Calculated properties

PBEsol predicts that TiZr$_{2}$SiO$_{8}$ in I$\bar{4}$, tetragonal (remark: doubtful) has a direction-averaged hole mass m$_{h}$ (harmonic mean) of 2.314 m0.